Computed values

monoclinic ordered K0.5Rb0.5LiCdO2 (Cm, no. 8); r2SCAN+D3(BJ); electron effective mass m*: 0.33 m_0